When In2SbAs (space group P41212) is calculated with r2SCAN+rVV10, the net spin moment is 0.0 Bohr magnetons per atom. When Ru7Nb3O20 (space group Cmmm) is calculated with r2SCAN, the net spin moment is 0.0 Bohr magnetons per atom. We ran r2SCAN+rVV10 on CsAgHfSe3 (space group P21/m) and found that its net spin moment is 0.0 Bohr magnetons per atom. We ran r2SCAN on NiZnSb (space group P4/nmm) and found that its net spin moment is 0.0 Bohr magnetons per atom.